Calculated properties

* BaAgZnF6 in C2: DFT-HSE06 max abs(m) in Ag atomic spheres 0.63 μ_B